| Formula | Space group | Functional | Remark | Magnetic moment [Bohr magnetons per atom] |
|---|---|---|---|---|
| ordered Mg2.8125Cd0.1875N2 | R3 | r2SCANh | - | 0.00 |
| Cs11O3Te2 | R-3c | r2SCAN+rVV10 | - | 0.00 |
| B4 H1 K2 N5 | Pnma | r²SCAN | - | 0.00 |
| NaAgAu2Hf2O6 | C2/m | r²SCAN | - | 0.00 |
| As2 Ge1 K2 | Ibam | r²SCAN | - | 0.00 |
| Au1 Bi4 In1 O28 Sn6 Y4 | P1 | r2SCANh | - | 0.00 |
| In1 Pt2 Th1 | P63/mmc | r²SCAN | - | 0.00 |
| Cu16Hg8Si7PoTe32 | P-42m | r²SCAN | - | 0.00 |
| Ca6 O8 Sn1 | Fm-3m | r²SCAN | - | 0.00 |
| F2 Mg3 O4 Si1 | P-1 | HSE06 | - | 0.00 |
| As3 Er2 Sc1 | Immm | r2SCAN+rVV10 | 4f moments left out | 0.00 |
| In2 N1 Zr4 | I41/amd | r²SCAN | - | 0.00 |
| Cu49 Ge6 Ni2 | R-3 | r²SCAN | - | 0.00 |
| vanadium pentoxide | P4/nmm | r²SCAN | - | 0.00 |
| Ba1 Hf4 Se12 Y2 | C2/m | r2SCAN+rVV10 | - | 0.00 |
| α-copper gallium oxide | - | r2SCAN+rVV10 | - | 0.00 |
| Hf16Ta2CdGa4C12Bi4 | P2/m | r²SCAN | - | 0.00 |
| Cl7 Rb1 Zr6 | P3 | r2SCAN+rVV10 | - | 0.00 |
| ordered NiGe0.5Si0.5 | P21/m | PBEsol | - | 0.00 |
| Ga1 Ir8 Si3 Zn4 | P1 | r²SCAN | - | 0.00 |
| Nb9 O25 P1 | C2 | r²SCAN | - | 0.00 |
| Bi6 C14 Cs2 Pb1 | P-6 | r2SCAN+rVV10 | - | 0.00 |
| C12 Hf7 Sc1 W4 | Pm | r²SCAN | - | 0.00 |
| O7 Te2 Y2 | P2/c | r²SCAN | - | 0.00 |
| Cu14 Mg1 O16 | P-1 | r2SCAN+U+rVV10 | the magnetic order is undecided | 0.04 |
| Al7 Cu16 Sc6 | Fm-3m | r²SCAN | the magnetic order is undecided | 0.04 |
| Co3Ni4Ga5 | P-3m1 | r²SCAN | - | 0.43 |
| Al4 B32 Ba1 Ge2 Ti1 W29 | Cm | r²SCAN | - | 0.00 |
| ordered Sn0.1Si0.9 | P2/c | r2SCAN+rVV10 | - | 0.00 |
| Ag2 Ge1 Ra1 S4 | I222 | r²SCAN | - | 0.00 |
| Ga1 H3 K1 | P21/c | r²SCAN | - | 0.00 |
| tin tetraborate | Cc | r²SCAN | - | 0.00 |